Simulation summary

When the (103) LaNi2Ga5 surface in Immm is calculated with RPBE (remark: on (103), next to Ni), the dissociative adsorption barrier of gas-phase H2 (RPBE) is 0.18 eV, the activation barrier Ea for H2(ads) dissociation calculated with the RPBE functional is 0.31 eV and the H2 dissociation TS energy (RPBE) is 0.18 eV.